DFT results

The reaction Zn(HCOO)* + Cl* + HCOOH(g) → Zn(HCOO)2* + HCl(g) at a top Zn atom (originally bonded to 4 Cl) on exposed (100) plane of delta-phase ZnCl2 (1.82 nm² surface cell) was studied in RPBE//r²SCAN+rVV10 (remark: not checked against measurements), where its reaction energy of ligand uptake equals 0.51 eV.

wet-chemical scission of the gallium silicate model compound Ga(OH)2(H2O)–OSi(OH)3 at its Ga–O linkage by HF combined with H3O⁺ in aqueous medium (with 3 extra waters treated explicitly, 1 mol L⁻¹ preassembled etchant, metal first coordinates the incoming group) was studied in LC-ωPBE-D3(BJ)/SMD//B3LYP-D4 (remark: this method missed its lab check; the change with temperature is unreliable; the metal has fewer neighbors than in many solids, so may react far more easily than its film; the metal may hold too few waters; ωB97M-V's barriers on metals are below measured ones; forms with a further bridge, which can be much lower, were left out), where its base-10 logarithm of the per-bond Eyring rate in s⁻¹ at 80 °C and a pre-associated etchant concentration of 1 mol L⁻¹ equals 7.3.

the N_O defect in a-In-Zn-O (In/Zn = 1/2) (E_F = E_C, relative to ½N2 and ½O2, O site with Zn neighbors at 1.88, 1.92, 1.94 and 2.12 Å in the pristine host) was studied in HISS (remark: a learned potential made the glass; not checked against measurements, and a related check on crystals missed; a single hole may be bound too weakly; one site in one model), where its formation energy in charge state 0 equals 4.72 eV.

gaseous SnF4(PMe3) (name: tetrafluoro(trimethylphosphine)tin) was studied in ωB97X-D3(BJ), where its smallest tin–fluorine internuclear separation (central atom to ligand) equals 1.898 Å, its center-to-ligand d_max(Sn–F) equals 1.936 Å, its distance between the tin and phosphorus atoms equals 2.533 Å, its smallest F–Sn–F valence angle equals 96 deg, its largest angle subtended at Sn by two F atoms equals 119 deg and its smallest F–Sn–P bond angle equals 84 deg.

Within ωB97M-V//PBE0-D3(BJ), gaseous MoO2F is found to have a ground-state spin multiplicity of 2.

An O atom (neighbours Ga at 1.90 Å (which has 4 O), Zn at 1.96 Å (3 O), Zn at 2.03 Å (5 O), Zn at 2.07 Å (3 O); 2.93 Å from the defect) at an O vacancy (charge 0; the missing O was bonded to 1 Ga and 3 Zn; nearest metals Ga at 1.6 Å, Zn at 1.6 Å, Zn at 1.9 Å, Zn at 2.5 Å and Zn at 3.3 Å) in amorphous In-Ga-Zn-O (In:Ga:Zn = 1:3:6) (1 eV line broadening, absolute energy scale set by the measured peak of ZnO) was studied in r²SCAN with a full core hole (remark: not checked against measurements; a learned potential made the glass), where its O K-edge XANES peak height (absolute cross section, peak 1 of 3) equals 1.15 Mb, its O K-edge absorption cross section at the 2nd of 3 peaks equals 1.00 Mb and its σ_abs at the 3rd of 3 O K-edge peaks equals 0.58 Mb.

Within CCSD(T)//ωB97X-D3(BJ), gaseous WS3 (name: tungsten trisulfide) (remark: not checked against measurements; lacks the spin-orbit correction) is found to have a negative-ion vertical detachment energy of 4.28 eV.

a regular Hf-O bond near the interface of amorphous HfO2 on monolayer WSe2 (2.4 Å into the amorphous HfO2 from interface 1, total charge 0, reaction: Hf-O + H2O → Hf-OH + H-O) was studied in RPBE (remark: one path at one site in one model; not checked against measurements), where its forward barrier height equals 1.01 eV.